We ran RPBE ΔSCF on r²SCAN+rVV10 geometries on a C atom (in C4H10NSi; bonded to 3 H and C) of reacted SiH3(NEt2) (split into C4H10NSi (on Ru) and 3 × H (on Ru)) on bare Ru(0001) surface (coverage 0.99 per nm²) (remark: not checked against measurements; other products may be lower; the hole is probably overscreened in this small cell; a charge-transfer final state, so the main line may lie higher) and found that its core-level C 1s binding-energy shift (relative to C bonded to 3 H and C in gaseous SiH3(NEt2), after adding the adsorbate-free surface's work function) is -0.45 eV.
We ran PBEsol ΔSCF on r²SCAN+rVV10 geometries on a C atom (in a molecule with no bond to the surface; bonded to H and 2 C; one of 5 alike) of intact adsorbed PhSH on α-cristobalite SiO2(101) with 4.9 single silanols per nm² (coverage 0.61 per nm²) (remark: not checked against measurements) and found that its core-level C 1s binding-energy shift (relative to C bonded to H and 2 C in gaseous PhSH, 1.39 and 1.40 Å from its heavy neighbours) is -0.15 eV.
When a C atom (bonded to 2 O and C) of intact adsorbed CF3COOH on Mo(110) with one threefold-site O atom per two top-layer Mo atoms (2×1 periodicity) (coverage 0.89 per nm²) is calculated with r²SCAN ΔSCF on r²SCAN+rVV10 geometries (remark: not checked against measurements; at best metastable, as a reacted form is lower), the C 1s core-electron binding energy shift (ΔCEBE) from C attached to 2 O and another C in an isolated CF₃COOH molecule, with the adsorbate-free slab's work function added is -3.72 eV, the carbon 1s binding energy shift excluding final-state relaxation (measured from C with 2 O and one C as bonded neighbours in CF₃COOH vapour, aligned to the vacuum level by adding the adsorbate-free work function) is 1.28 eV and the C 1s final-state shift vs. C bonded to 2 O and one C in gas-phase CF₃COOH after addition of the adsorbate-free substrate's work function is -5.00 eV.
We ran PBEsol ΔSCF on r²SCAN+rVV10 geometries on a C atom (in C13H17HfO; bonded to H, 2 C and Hf; one of 8 alike) of the adsorbed product of the step Si-H* + Hf(MeCp)2Me(OMe) → Si-Hf(MeCp)2(OMe)* + CH4 on H-terminated Si(100)-(2×1) (one H per dimer atom) (coverage 0.85 per nm²) (remark: not checked against measurements; the product may have lower forms) and found that its core-level C 1s binding-energy shift (relative to C bonded to H, 2 C and Hf in gaseous Hf(MeCp)2Me(OMe), 1.42, 1.42 and 2.50 Å from its heavy neighbours) is -0.34 eV.
We ran PBEsol ΔSCF on r²SCAN+rVV10 geometries on a C atom (in C3H5O2; bonded to 2 O and C) of reacted EtCOOH (split into C3H5O2 (on Al) and H (on O)) on clean (0001)-oriented α-Al₂O₃ surface (coverage 0.73 per nm²) (remark: not checked against measurements; other products may be lower; less sure, as electrons probably drifted into a level that the hole pulls down) and found that its core-level C 1s binding-energy shift (relative to C bonded to 2 O and C in gaseous EtCOOH) is -1.21 eV.
When a C atom (in C3H7O; bonded to 3 H and C; C-C 1.52 Å) of reacted iPrOH (split into C3H7O (on Al) and H (on N)) on bare AlN (101̄0) substrate (coverage 1.08 per nm²) is calculated with HSE06 ΔSCF on r²SCAN+rVV10 geometries (remark: not checked against measurements; other products may be lower), the core-level C 1s binding-energy shift (relative to C bonded to 3 H and C in gaseous iPrOH) is -1.26 eV.
When a C atom (in C10H24MoN3; bonded to 3 H and C; 2.3 Å above the adsorbate-free surface's top heavy atom; one of 3 alike) of the adsorbed product of the step O-H* + Mo(NtBu)2(NMe2)2 → O-Mo(NtBu)2(NMe2)* + HNMe2 on hydroxylated monoclinic HfO₂ (1̄11) facet with 2.3 terminal OH and 2.3 μ-OH groups per nm² (coverage 0.76 per nm²) is calculated with r²SCAN ΔSCF on r²SCAN+rVV10 geometries (remark: not checked against measurements; the product may have lower forms), the core-level C 1s binding-energy shift (relative to C bonded to 3 H and C in gaseous Mo(NtBu)2(NMe2)2) is -0.45 eV, the initial-state part of the C 1s shift (relative to C bonded to 3 H and C in gaseous Mo(NtBu)2(NMe2)2) is 0.42 eV and the final-state (screening) part of the C 1s shift (relative to C bonded to 3 H and C in gaseous Mo(NtBu)2(NMe2)2) is -0.87 eV.
When a C atom (in CO; bonded to O, and to 3 W of the surface) of reacted tricarbonyl(2,3-dimethylbutadiene)ruthenium (split into C8H10O2Ru (on W) and CO (on W)) on bare W(110) surface (coverage 0.88 per nm²) is calculated with r²SCAN ΔSCF on r²SCAN+rVV10 geometries (remark: not checked against measurements; other products may be lower), the C 1s XPS chemical shift vs. C bonded to O and Ru in the free Ru(dmbd)(CO)₃ molecule, corrected by adding the bare surface's work function is -2.84 eV, the initial-state part of the C 1s shift (relative to C bonded to O and Ru in gaseous Ru(dmbd)(CO)3, after adding the adsorbate-free surface's work function) is 0.20 eV and the final-state (screening) part of the C 1s shift (relative to C bonded to O and Ru in gaseous Ru(dmbd)(CO)3, after adding the adsorbate-free surface's work function) is -3.04 eV.
When a C atom (bonded to 3 H and Si; C-Si 1.91 Å) of intact adsorbed SiMe3(NHSiMe3) on Ir(111)-(2×2)-O (θ = 1/4, fcc sites) (coverage 0.98 per nm²) is calculated with r²SCAN ΔSCF on r²SCAN+rVV10 geometries (remark: not checked against measurements), the core-level C 1s binding-energy shift (relative to C bonded to 3 H and Si in gaseous SiMe3(NHSiMe3), after adding the adsorbate-free surface's work function) is -0.82 eV, the initial-state part of the C 1s shift (relative to C bonded to 3 H and Si in gaseous SiMe3(NHSiMe3), after adding the adsorbate-free surface's work function) is 1.85 eV and the final-state (screening) part of the C 1s shift (relative to C bonded to 3 H and Si in gaseous SiMe3(NHSiMe3), after adding the adsorbate-free surface's work function) is -2.67 eV.
When a C atom (bonded to 3 H and C; one of 3 alike) of intact adsorbed GaEt3 on amorphous Si₃N₄ surface with 4.3 NH₂ and 4.3 NH groups per nm² (coverage 0.86 per nm²) is calculated with PBEsol ΔSCF on r²SCAN+rVV10 geometries (remark: not checked against measurements; one small patch, and a learned potential made the glass; the surface is metastable, as it has a lower form), the C 1s core-level shift with respect to C bound to 3 H and one C in gas-phase triethylgallium is -1.69 eV.